## tetragonal CaMnPF in P4/nmm, #129
r2SCAN linear response results
Curie-Weiss temperature by linear response: -3532 K